Computed values

ωB97M-V/SMD//B3LYP-D4 with no outer waters predicts that [Ni(C₂H₃N₃)(H₂O)₅]²⁺ in aqueous solution (octahedral, triplet, ligand bound by 1 ring N, protonated at ring N; ligand, in any protonation state: 1,2,3-triazole) (remark: a structure keeps a stray imaginary mode) has a Wiberg bond order from Ni to the ligand's ring N of 0.23 and a Wiberg bond order from Ni to water of 0.16.